Calculated properties

Formula	Space group	Case	measured	Theory	Remark	Result
MgZn2Te3	Imm2	Bi_Zn defect, 1 in every 10 substituted	-	WC	doubtful: it includes the strain energy of another functional's geometry	substitutional energy 1.85 eV
CdInAlO4	R3m	-	-	DFT (PBEsol)	-	second-order elastic constant C13 127.2 GPa; second-order elastic constant C33 291.0 GPa; second-order elastic constant C44 23.95 GPa; VRH Poisson's ratio 0.388; vL (polycrystal) 5.910 km s⁻¹; transverse sound velocity vt of the polycrystalline aggregate 2.526 km s⁻¹
tetragonal AgInSe2(110)	-	8.6 Å thick film	-	r2SCAN+D3(BJ)-ATM	-	ionization energy 5.89 eV
In3GaAlSb5	R3m	(11-20) surface, 6.8 Å film	-	DFT (PBEsol)	-	specific surface energy 0.49 J/m^2
BN	P-6m2	2D sheet, 3L	BN (cubic, F-43m): electron affinity = -0.3 eV	HSE06 hybrid DFT	-	E_vac − E_CBM 0.83 eV
η-MgZn2(10-10)	P63/mmc	13.4 Å thick film	-	DFT (PBEsol)	-	electronic DOS in a window of about ±0.2 eV centered on the Fermi energy 0.325 states/eV per atom
rock-salt PbTe	Fm-3m	neutral V_Pb defect, 32 atoms per supercell	-	DFT (PBEsol)	doubtful: the moment doesn't fit the electron count, so bands are partly filled on this k-mesh	net μ_spin per cell 0.957 Bohr magnetons; highest spin moment of any atom 0.052 Bohr magnetons
Al2TeSe	R3m	2D sheet, layer count 1	-	PBE+D3(BJ)	-	calculated bandgap energy 1.57 eV
Pt2Si	I4/mmm	-	-	DFT (PBE)	-	electronic DOS in a window of about ±0.2 eV centered on the Fermi energy 0.249 states/eV per atom; avg. Fermi velocity vF 10.58 10⁵ m/s
Ta5Si3	Fmmm	Sb_Si defect (10-fold site), 1 in every 12 substituted	-	r2SCAN+SOC	-	electronic DOS in a window of about ±0.4 eV centered on the Fermi energy 0.359 states/eV per atom
CuPt-type InGaP2	-	C_P defect (next to 3 Ga and 1 In), +1.5% (0001) biaxial strain ({111} of the parent cubic lattice), 1 out of 14 replaced	-	DFT (PBE)	-	a-axis length 4.114 Å; c 19.50 Å; mean dopant-site bond length (CN = 4) 2.148 Å; relative change in volume per atom -1.466 %
TiVSi4	P21/m	-	-	r2SCAN meta-GGA	-	E_form -0.39 eV atom⁻¹